According to r2SCAN, the complex of two tungsten atoms replacing two copper atoms in Cu (Fm-3m, no. 225) (108-site supercell, 2.48 Å apart, on lattice sites 2.53 Å apart, sharing 4 host neighbours) has a change in relaxation volume upon pair formation of 0.4 Å^3, a maximum host-atom displacement of 0.11 Å, a QTAIM atomic charge q(W) of 0.48 e, a shortest W-Cu interatomic distance of 2.58 Å and a W off-site displacement of 0.02 Å.